Computed values

Compound  System  Theory  Remark  Quadrupole coupling C_Q of ⁷¹Ga [MHz]  Field-gradient asymmetry η
InGaZnO4 in a low-density amorphous state at 4.75 g/cm³  Ga atom (bonded to 4 O; 2.81 Å from the defect) at interstitial H (charge -1; as H on metal; nearest metals Ga at 1.6 Å, Ga at 2.0 Å, Ga at 2.8 Å, Zn at 3.3 Å and In at 3.4 Å)  r²SCAN  such values missed their lab check; a learned potential made the glass; usually not the lowest form at this charge  -18.9  0.79